Calculated properties

Q: What does a collision-limit estimate on r²SCAN-D4//PBE0-D3(BJ) give for the gas-phase reaction TaCl4I → TaCl3I + Cl (remark: not checked against measurements)?
A: The log10 of an upper bound on the high-pressure rate constant in s⁻¹ (200 °C) is -22.0, the log10 of an upper bound on the high-pressure rate constant in s⁻¹ (300 °C) is -15.1 and the log10 of an upper bound on the high-pressure rate constant in s⁻¹ (400 °C) is -10.3.

Task: estimate the r²SCAN+rVV10 result for Hf0.5Zr0.5O2 (polar orthorhombic Pca2₁) doped with La on 6.25% of the cation sublattice and charge-balanced by vacancies on 1.56% of O sites (σ = 0, Hf15Zr15La2O63 SQS (one configuration), monodomain, direction 1 = longest axis, direction 3 = +P defined from the fluorite structure) (remark: not checked against measurements).
Answer: piezoelectric constant d33 -2.6 pm/V, piezoelectric constant d31 -2.5 pm/V, piezoelectric constant d32 -3.0 pm/V, piezoelectric constant d15 -3.6 pm/V, piezoelectric constant d24 7.2 pm/V and piezoelectric constant d33,f of a clamped film (along c) -4.36 pm/V

Task: estimate the DFT (r2SCAN) result for an O atom (bonded to 3 Ga; to 4 Ga without the defect; 2.68 Å from the defect) at interstitial H (charge -1; as a hydroxyl; nearest metals Ga at 2.4 Å, Ga at 2.5 Å, Ga at 2.5 Å, Ga at 2.6 Å and Ga at 2.7 Å) in amorphous Ga2O3 (remark: not checked against measurements; a learned potential made the glass; metals trap two of the electrons, and in HSE06 such forms are almost never as stable as charge +1; includes a lasting rearrangement of the glass; without the cell's charged background, about 0.2 eV higher per unit of positive charge; with the core hole its sign may differ).
Answer: initial-state O 1s binding-energy shift (relative to its element's mean in the defect-free film) 0.13 eV and initial-state O 1s binding-energy shift (relative to the same atom without the defect) 0.07 eV

Q: What does r²SCAN+rVV10//rev-vdW-DF2 give for RuCl2/RuSi(110) (CsCl-type, Ru/Si-terminated) (remark: the same calculation in rev-vdW-DF2 missed its lab check)?
A: The formation energy (against Ru(s), HCl(g) and H2(g)) is -1.29 eV.

Q: What does r²SCAN+rVV10 give for CO2 adsorbed on amorphous Al2O3 with 7.2 F per nm² (associative (non-dissociative) adsorption at 0.90 nm⁻²) (remark: one small patch, and a learned potential made the glass; the surface is metastable, as it has a lower form)?
A: The deformation energy of the surface is 0.16 eV, the deformation energy of the adsorbate is 0.03 eV, the interaction energy of the deformed adsorbate and surface is -0.77 eV, the nonlocal dispersion term of the adsorption energy is -0.12 eV, the zero-point energy change on adsorption is 0.03 eV and the highest harmonic wavenumber of the adsorbate is 2429 cm-1.

Q: What does rev-vdW-DF2 give for solid Hf(C5H4SiMe3)(C7H7) (C5H4SiMe3 has SMILES C[Si](C)(C)c1cc[cH-]c1, C7H7 has SMILES C1=CC=C[CH-]C=C1) (P21/c molecular solid, 4 f.u. in each primitive cell, hypothetical packing borrowed from the analogous zirconium compound) (remark: this method missed its lab check on differences between like compounds)?
A: The change in zero-point energy on sublimation is -3.9 kJ/mol.

Task: estimate the DFT (r2SCAN) result for a vacancy of Hf in monoclinic HfO2 (P21/c) (net spin 0 μB at charge -2 and 1 μB at charge -3, in a metastable form at charge -2) (remark: one charge is never the lowest (negative U); one vibration describes it poorly; from an extrapolated curve; such values missed their lab check).
Answer: Huang Rhys factor (charge -2, from the geometry of charge -3) 59

Q: What does ωB97M-V//ωB97X-D3(BJ) give for gaseous Ru(chd)(CO)2 (name: dicarbonyl(1,3-cyclohexadiene)ruthenium)?
A: The Ru 4d share of the orbital emptied by vertical ionization is 61 %, the C 2p share of the orbital emptied by vertical ionization is 25 %, the O 2p share of the orbital emptied by vertical ionization is 7 % and the root-mean-square radius of the orbital emptied by vertical ionization is 1.7 Å.